Calculated properties

Crystal, Symmetry, System, Theory, Net spin on the atom (in its Voronoi cell) [electrons]
4H-SiC, -, "Mg–O defect pair (Mg_Si–Oᵢ), 4H polytype, charge -1, spin 1/2, on the quasi-cubic site of Si, about Cs symmetry, nucleus: Si with 4 C at 1.81 to 1.88 Å, 1.81 Å from the atom with the most spin, mean of 2 alike", PBEsol on HSE06 geometries, 0.012
monoclinic HfO2, P21/c, "Nb on Hf's site next to Zr on Hf's site, charge 0, spin 1/2, about C1 symmetry, nucleus: Nb with 7 O at 2.00 to 2.26 Å, part of the defect and with the most spin", DD-PBE0 on HSE06 geometries, 0.768